First-principles data

the gas-phase dissociation In(CF3)3⁺ → In(CF3)2 + CF3⁺
functional: ωB97M-V//ωB97X-D3(BJ)
remark: not checked against measurements
dissociation energy at 0 K: 1.67 eV

gas-phase dissociation InMe(NH2)⁺ → InMe⁺ + NH2
functional: ωB97M-V//ωB97X-D3(BJ)
remark: not checked against measurements
dissociation energy at 0 K: 2.85 eV